First-principles data

unsupported (011) nanosheet comprising 8 cationic layers of orthorhombic Pca21-ZrO2, polar axis c, at +3% biaxial strain, with 1 × (OH⁻ added on the positive face and H⁺ added on the negative face) per 40 Å² cell by r2SCAN on r2SCAN+rVV10 geometries (remark: not checked against measurements; sensitive to the arrangement of H) -> vacuum level at the polarization's positive face minus that at its negative face 1.70 eV
unsupported (001) nanosheet comprising 6 cationic layers of orthorhombic Pca21-Hf0.5Zr0.5O2, polar axis c, Hf and Zr in alternate planes, with 1 H2O taken up on each face per 26 Å² cell, faces named by its polarization as cut by LDA on r2SCAN+rVV10 geometries (remark: not checked against measurements; the film left that phase as it relaxed, and what it became depends on the search; sensitive to the arrangement of H) -> vacuum level at the polarization's positive face minus that at its negative face 0.52 eV
unsupported (001) nanosheet comprising 6 cationic layers of orthorhombic Pca21-HfO2, polar axis c, with 1 × (NH2⁻ added on the positive face and H⁺ added on the negative face) per 26 Å² cell by HSE06 on r2SCAN+rVV10 geometries (remark: not checked against measurements; sensitive to the arrangement of H) -> vacuum level at the polarization's positive face minus that at its negative face -1.27 eV
(0001)-cut slab of B4 (wurtzite, P63mc) AlN with 10 cationic layers and vacuum on both sides, bare by LDA on r2SCAN+rVV10 geometries (remark: not checked against measurements; unsure, as the film's gap is nearly or fully closed in r2SCAN+rVV10) -> vacuum level at the polarization's positive face minus that at its negative face -2.38 eV